Computed values

Ga2Al3As3Sb2 (P1, No. 1), neutral antisite aluminum on the antimony sublattice (next to 4 Ga), relative to the pure elements, supercell of 30 atoms by DFT (PBE) (remark: doubtful: it includes the strain energy of another functional's geometry) → formation energy E_f 1.18 eV
In5Al2N7 (C2, No. 5), neutral aluminum vacancy, relative to the pure elements, supercell of 28 atoms by DFT (PBEsol) → formation energy E_f 9.50 eV
MgCd2ZnO4 (R3m, No. 160), neutral antisite cadmium on the zinc sublattice, relative to the pure elements, supercell of 32 atoms by MACE-MPA-0+D3(BJ) (machine-learned potential) → formation energy E_f 0.80 eV
Mg4SnSi3N8 (P-4), neutral N vacancy (next to 1 Si), 32-atom cell, from the pure elements by MACE-MPA-0 (machine-learned potential) → formation energy E_f 2.57 eV
CaC2 (calcium acetylide) (I4/mmm, No. 139), neutral calcium vacancy, Ca-rich limit, 48-atom supercell by r2SCAN+rVV10 → formation energy E_f 9.06 eV
HfTaNb2N4 (P3m1), neutral Nb vacancy (site 2 of 2), 32-atom cell, from the pure elements by AM05 (remark: doubtful: it includes the strain energy of another functional's geometry) → formation energy E_f 3.32 eV
InF3 (indium(III) fluoride) (R-3c, No. 167), neutral fluorine vacancy, In-rich limit, 32-atom supercell by revTPSS (remark: doubtful: it includes the strain energy of another functional's geometry) → formation energy E_f 1.52 eV
NaMgBO3 (C2/c), neutral Na vacancy, 36-atom cell, from the pure elements by SCAN (remark: doubtful: it includes the strain energy of another functional's geometry) → formation energy E_f 4.02 eV
Sc2AlN3 (P-3m1, No. 164), neutral antisite scandium on the aluminum sublattice, relative to the pure elements, supercell of 24 atoms by DFT-LDA (remark: doubtful: it includes the strain energy of another functional's geometry) → formation energy E_f -1.41 eV
Zn4SnSiO8 (I-4, No. 82), neutral oxygen self-interstitial, relative to the pure elements, supercell of 28 atoms by DFT-LDA (remark: doubtful: it includes the strain energy of another functional's geometry) → formation energy E_f 1.18 eV
rhombohedral BiAlO3, neutral oxygen vacancy, relative to the pure elements, supercell of 40 atoms by MACE-MPA-0 (machine-learned potential) → formation energy E_f 5.06 eV
Ru2ZnGe (P4/mmm), neutral O interstitial, 32-atom cell, from the pure elements by r2SCAN meta-GGA (remark: doubtful: it includes the strain energy of another functional's geometry) → formation energy E_f -0.27 eV
CoCuAl2 (P4/mmm, No. 123), neutral antisite copper on the aluminum sublattice, relative to the pure elements, supercell of 32 atoms by PW91 (remark: doubtful: it includes the strain energy of another functional's geometry) → formation energy E_f 0.90 eV
MgCd4Se3Te2 (Cm, No. 8), neutral tellurium vacancy (next to 4 Cd), relative to the pure elements, supercell of 30 atoms by SevenNet-0+D3(BJ) (machine-learned potential) → formation energy E_f 2.21 eV
Cu2GaAlS4 (I-4, No. 82), neutral copper vacancy (site 2 of 2), in-plane strain: +2.25% biaxial, plane: (001), cell size: 32 atoms, μi = μi(pure element) by optB88-vdW (remark: doubtful: it includes the strain energy of another functional's geometry) → formation energy E_f 0.79 eV
ordered Sb2S1.5Te1.5, neutral antimony vacancy (next to 4 S and 2 Te) in a sheet, relative to the pure elements, supercell of 20 atoms by DFT (PBE) → formation energy E_f 1.69 eV